First-principles data

We ran r²SCAN on W₃Mo₃Al₂ in R32 and found that its formation energy from the elements is -0.17 eV atom⁻¹.

When Ta₇IrGa₂ in P2/m is calculated with r²SCAN, the atomic volume is 16.8 Å^3/atom.

When Na₂La₂Ti₃O₁₀ in I4/mmm is calculated with r²SCAN, the shear modulus μ is 67 GPa and the elastic modulus (E) is 174 GPa.

When the (0001) surface of TaNb2Au2C2 in R-3m is calculated with r²SCAN, the r2SCAN molecular adsorption energy of H₂O is -0.28 eV.

When Rb₂CaSnO₄ in Pnnm is calculated with r2SCAN+rVV10, the total magnetic moment per atom is 0.00 μB per atom.

We ran r²SCAN on the (1 3 0) Hf₃GeN surface in Cmcm and found that its workfunction is 3.90 eV.

We ran r²SCAN on the (0 0 1) Y₂Si₃ surface in Cmcm and found that its surface energy per unit area is 0.89 J m⁻².

When Ni₃Pt₅ in Cmmm is calculated with r²SCAN, the formation energy from the elements is -0.10 eV atom⁻¹.

When Ba4CaLaFe6O16 in P1 is calculated with r2SCAN+U (remark: the magnetic order is undecided), the site magnetic moment (max.) is 3.85 Bohr magnetons, the μ_0M_s is 0.00 T, the absolute spin polarisation at the Fermi level is 6 % and the ferromagnetic stabilization energy relative to the lowest competing magnetic order is -155 meV per magnetic atom.

We ran optB86b-vdW on gamma-germanium selenide and found that its volumetric mass density is 5.24 g/cm3 and its energy above the convex hull of competing phases is -93 meV/atom. In experiments on GeSe (orthorhombic, Pnma), the density is 5.6 g/cm³ (298 K).

When Ca₆HfS₈ in Fm3̄m is calculated with r²SCAN, the atomic volume is 24.1 Å^3/atom.

When the (1 3 0) In₂GaN₃ surface in Pna2₁ is calculated with r²SCAN, the surface energy per unit area is 1.54 J m⁻².

We ran r²SCAN on the (210) surface of Li2PdSn in F-43m and found that its surface energy per unit area is 0.98 J m⁻².

When strontium peroxide in C2/c is calculated with HSEsol, the calculated minimum direct band gap is 5.48 eV, the volumetric mass density is 4.67 g/cm3 and the energy above the convex hull of competing phases is -110 meV/atom. Measurements on SrO2 (I4/mmm) find a density of 4.78 g/cm³.

When gallium monoxide in P6̄m2 is calculated with rev-vdW-DF2, the formation energy from the elements is -1.52 eV atom⁻¹.

We ran GW (G0W0 from r2SCAN) on Cs2GeSb2 in C2/c (start: r²SCAN) and found that its calculated band-gap energy is 1.38 eV.